Formula  Space group  System  Theory  Ionization potential [eV]
AcAt3  -  (0001) film, about 12 Å thick, with I for the outermost At  HSE06  6.04
thallium zinc fluoride Tl₂ZnF₄  I4/mmm  (100) slab, 6.2 Å thick  r2SCAN+SOC  6.19
laurionite-type HPbOI(010) surface  -  8.3 Å thick  r2SCAN+rVV10  5.55
stannous telluride (SnTe)  Pnma  isolated sheet, 1 layer thick  vdW-DF2  4.86